NiGe (space group P213), on the lattice of NiSi
functional: HSE06
softest optical mode frequency at q = 0 (negative if unstable): 104.0 1/cm

Ba3Sb2O8 (space group R-3m), under biaxial strain of +1.2% in the (0001) plane
functional: PBEsol
softest optical mode frequency at q = 0 (negative if unstable): -62.45 1/cm

ordered Cd0.6Zn0.4S0.2Te0.8 (space group Imm2)
functional: r2SCAN
softest optical mode frequency at q = 0 (negative if unstable): 30.08 1/cm
average lattice thermal conductivity at 300 K: 4.725 W m⁻¹ K⁻¹
isotropic average of the lattice thermal conductivity tensor at 300 K in the absence of isotopic disorder: 4.818 W m⁻¹ K⁻¹

Cd3ZnTe3S (space group Pmm2), +1% uniaxial strain along [001]
functional: Stillinger-Weber (force field)
softest optical mode frequency at q = 0 (negative if unstable): 56.79 1/cm

copper(I) dicyanamide (CuC2N3) (space group Cmcm), under biaxial strain of -2% in the (001) plane
functional: r2SCAN+D3(BJ)
softest optical mode frequency at q = 0 (negative if unstable): 13.96 1/cm

BaPtCuGe2 (space group I-4m2)
functional: PET-OMAD-S (machine-learned potential)
softest optical mode frequency at q = 0 (negative if unstable): -26.65 1/cm

SnCl2 (space group C2/m), +1.2% biaxial strain in the (100) plane
functional: LDA
softest optical mode frequency at q = 0 (negative if unstable): 37.23 1/cm

SiO2 (space group P6322), +2.4% uniaxial strain along [0001]
functional: non-SCC DFTB (tight binding)
softest optical mode frequency at q = 0 (negative if unstable): 42.48 1/cm

titanium gold tin carbide Ti4AuSnC2 (space group P-6m2)
functional: PBEsol
softest optical mode frequency at q = 0 (negative if unstable): 56.86 1/cm
ab-plane electron-phonon resistivity at 300 K: 35.14 μΩ cm
phonon resistivity ρph parallel to c at T = 300 K: 92.19 μΩ cm
electron mean free path λ (300 K): 4.658 nm

HfO2 (space group P42/nmc), +2% uniaxial strain along [110]
functional: r2SCAN
softest optical mode frequency at q = 0 (negative if unstable): 11.84 1/cm
average electronic part of the relative permittivity: 4.734
orientationally averaged refractive index in the long-wavelength limit: 2.176
lab value: unstrained HfO2 (phase not stated): electronic permittivity 4 (refractive index squared), refractive index 1.95 (infrared)

lithium aluminate (LiAlO2) (space group I-42d), in the LiGaO2 lattice
functional: PBEsol
softest optical mode frequency at q = 0 (negative if unstable): 274.1 1/cm
average electronic part of the relative permittivity: 2.859
orientationally averaged refractive index in the long-wavelength limit: 1.691
extraordinary minus ordinary refractive index: 0.023
lab value: unstrained LiAlO2 (orthorhombic, Pna21): refractive index 1.604 (at 589 nm, least principal value)

Ca4Zr3O10 (space group I4/mmm)
functional: HISS
softest optical mode frequency at q = 0 (negative if unstable): -160.1 1/cm

Sr2H2BrI (space group P4mm)
functional: LDA
softest optical mode frequency at q = 0 (negative if unstable): 76.37 1/cm
average electronic part of the relative permittivity: 4.545
orientationally averaged refractive index in the long-wavelength limit: 2.132
extraordinary minus ordinary refractive index: 0.021

Cd3HgSeTe3 (space group R3m)
functional: Stillinger-Weber (force field)
softest optical mode frequency at q = 0 (negative if unstable): 33.11 1/cm

magnesium cadmium sulfide MgCd2S3 (space group P-3m1), under biaxial strain of -1% in the (0001) plane
functional: PBEsol
softest optical mode frequency at q = 0 (negative if unstable): 79.75 1/cm
average lattice thermal conductivity at 300 K: 2.429 W m⁻¹ K⁻¹
κL perpendicular to c at 300 K: 2.507 W m⁻¹ K⁻¹
c-axis lattice thermal conductivity at 300 K: 2.272 W m⁻¹ K⁻¹
isotropic average of the lattice thermal conductivity tensor at 300 K in the absence of isotopic disorder: 2.439 W m⁻¹ K⁻¹

Hf2WAl3 (space group R-3m)
functional: r2SCAN
softest optical mode frequency at q = 0 (negative if unstable): 105.5 1/cm

ordered Ba0.5Sr0.5Pb2Te3 (space group C2/m), -1.2% axial strain in the [010] direction
functional: PBEsol
softest optical mode frequency at q = 0 (negative if unstable): 32.66 1/cm

K2SeCl4 (space group I4/mmm)
functional: PBEsol
softest optical mode frequency at q = 0 (negative if unstable): 50.27 1/cm
average electronic part of the relative permittivity: 3.107
orientationally averaged refractive index in the long-wavelength limit: 1.763
extraordinary minus ordinary refractive index: -0.330

beryllium zinc selenide BeZn3Se4 (space group Pm)
functional: r2SCAN
softest optical mode frequency at q = 0 (negative if unstable): 58.21 1/cm
average electronic part of the relative permittivity: 6.108
orientationally averaged refractive index in the long-wavelength limit: 2.471

Ca2PdAl3 (space group R-3m)
functional: PBEsol
softest optical mode frequency at q = 0 (negative if unstable): 112.8 1/cm
ab-plane electron-phonon resistivity at 300 K: 14.89 μΩ cm
phonon resistivity ρph parallel to c at T = 300 K: 14.43 μΩ cm
λep: 0.328
electron mean free path λ (300 K): 9.653 nm

Ti2CO (space group P-3m1)
functional: SevenNet-0 (machine-learned potential)
softest optical mode frequency at q = 0 (negative if unstable): 72.54 1/cm

beryllium zinc telluride BeZn2Te3 (space group Imm2)
functional: PBEsol
softest optical mode frequency at q = 0 (negative if unstable): 55.87 1/cm
average lattice thermal conductivity at 300 K: 17.87 W m⁻¹ K⁻¹
isotropic average of the lattice thermal conductivity tensor at 300 K in the absence of isotopic disorder: 18.71 W m⁻¹ K⁻¹

LaPtGe2Al (space group I4mm), in the LaPtGe2Si lattice
functional: HSE06
softest optical mode frequency at q = 0 (negative if unstable): 81.35 1/cm

dimolybdenum nitride (Mo2N) (space group R-3m), at 4 GPa
functional: HSE06
softest optical mode frequency at q = 0 (negative if unstable): 136.4 1/cm

zirconium titanium tin sulfide ZrTiSnS6 (space group P3m1), -2% axial strain in the [11-20] direction
functional: r2SCAN+D3(BJ)
softest optical mode frequency at q = 0 (negative if unstable): 23.76 1/cm

MoPt2-type WPt2
functional: PET-OMat-S (machine-learned potential)
softest optical mode frequency at q = 0 (negative if unstable): 99.37 1/cm

ordered Ga0.5Al0.5P (space group P-4m2), at 3 GPa
functional: r2SCAN
softest optical mode frequency at q = 0 (negative if unstable): 124.5 1/cm
average lattice thermal conductivity at 300 K: 60.42 W m⁻¹ K⁻¹
κL perpendicular to c at 300 K: 64.56 W m⁻¹ K⁻¹
c-axis lattice thermal conductivity at 300 K: 52.16 W m⁻¹ K⁻¹
isotropic average of the lattice thermal conductivity tensor at 300 K in the absence of isotopic disorder: 62.12 W m⁻¹ K⁻¹

Ga7P2As2Sb3 (space group R3m)
functional: PBEsol
softest optical mode frequency at q = 0 (negative if unstable): 29.92 1/cm

Mg2Mn5STe6 (space group R3m), in the Mg2Zn5STe6 lattice
functional: PBEsol
softest optical mode frequency at q = 0 (negative if unstable): 12.87 1/cm

VMoIrCu (space group Pmmm)
functional: PET-OMat-S (machine-learned potential)
softest optical mode frequency at q = 0 (negative if unstable): 117.6 1/cm

ordered Ga0.5Al0.5P0.5As0.5 (space group R3m)
functional: r2SCAN
softest optical mode frequency at q = 0 (negative if unstable): 77.75 1/cm
average lattice thermal conductivity at 300 K: 49.48 W m⁻¹ K⁻¹
κL perpendicular to c at 300 K: 51.15 W m⁻¹ K⁻¹
c-axis lattice thermal conductivity at 300 K: 46.12 W m⁻¹ K⁻¹
isotropic average of the lattice thermal conductivity tensor at 300 K in the absence of isotopic disorder: 50.92 W m⁻¹ K⁻¹

MgZn2Ge3As6 (space group C2)
functional: r2SCAN
softest optical mode frequency at q = 0 (negative if unstable): 72.02 1/cm